Computed values

interstitial molecular O2 in amorphous InGaZnO4 quenched at 270 K/ps, void-adjacent site where it sits as triplet O2 in charge state 0, neither O bonded to a metal
functional: DD-PBE0
remark: a learned potential made the glass; not checked against measurements, and a related check on crystals missed; one site in one model; includes a lasting rearrangement of the glass
effective electron correlation energy (U): 0.23 eV